Calculated properties

Formula; Space group; Theory; Calculated band gap [eV]
C₄N₆; Cmce; HSE06; 3.00
calcium magnesium sulfide CaMgS₂; P2/m; r2SCANh; 3.91
magnesium indium selenide; R3̄m; DD-r2SCANH with spin-orbit coupling; 1.59
rubidium sodium vanadium chloride Rb₂NaVCl₆; Fm3̄m; r2SCAN+rVV10; 0.87
Fe₃SiO₅; P3̄1m; r2SCAN+U; 2.24
Pt₂SiS₆; P3̄1m; HSE06+D3; 1.54
strontium actinium sulfide SrAc₂S₄; Cc; HSE06; 3.33
potassium nickel phosphide K₂NiP₂; Cmcm; r2SCAN+rVV10; 0.67